Simulation summary

L12 NiFe3 [Pm-3m] was studied in DFT-r2SCAN (remark: doubtful), where its mixing enthalpy (reference states: Ni and Fe, both in space group Fm-3m) equals -544.8 meV atom⁻¹.